First-principles data

According to r2SCAN meta-GGA, As_Si at a Si dangling-bond site backed by three O atoms near the SiO2/4H-SiC{0001} interface (4.6 Å inside the amorphous SiO2 layer from interface 1, which it forms with the Si face ((0001)) of 4H-SiC) (remark: one site in one model; shallow levels aren't counted) has a stable charge state q for all Fermi levels in the 4H-SiC gap of 0.00 e.